At the PBE0-D3(BJ)/SMD//B3LYP-D4 level, the aqueous cleavage of the Si-H bond of Si(OH)-H on an edge of a ten-atom cage cut from silicon and capped with H, as on a (100) face (a cluster model of silicon) by water (associative pathway in pure water, 3 extra explicit H2O) (remark: this method missed its lab check; the change with temperature is unreliable) shows a log10 of the Eyring rate per bond in s⁻¹ (80 °C, in pure water) of -2.5 and a log10 of the Eyring rate per bond in s⁻¹ (160 °C, in pure water) of -1.4.
According to HSE06 + Boltzmann transport with a constant mean free path, B13C2 (R-3m, no. 166) (relaxed using the r2SCAN functional) (remark: the same calculation in r2SCAN missed its lab check) has an ordinary weak-field Hall coefficient at 295 K (negative if electron-like) (field along a) of 1.14 ×10⁻¹⁰ m³/C, an ordinary weak-field Hall coefficient at 295 K (negative if electron-like) (field along c) of 1.53 ×10⁻¹⁰ m³/C and an ordinary weak-field Hall coefficient at 295 K (negative if electron-like) (averaged over directions) of 1.27 ×10⁻¹⁰ m³/C.